First-principles data

We ran Boltzmann equation in r2SCAN+U on the strontium nickel oxide Sr6Ni5O15 (R-3, no. 148) and found that its relative contribution of phonon coherences to the lattice thermal conductivity at 300 K (BTE, r2SCAN+U) is 41.87 % and its mode-averaged phonon linewidth normalized by frequency at 300 K in r2SCAN with a Hubbard U correction is 4.2 %.

When WSi2O6 (C2/c) is calculated with Boltzmann equation in r2SCAN+U, the relative contribution of phonon coherences to the lattice thermal conductivity at 300 K (BTE, r2SCAN+U) is 6.83 % and the r2SCAN+U BTE mode-averaged phonon linewidth normalized by frequency at 300 K is 1.79 %.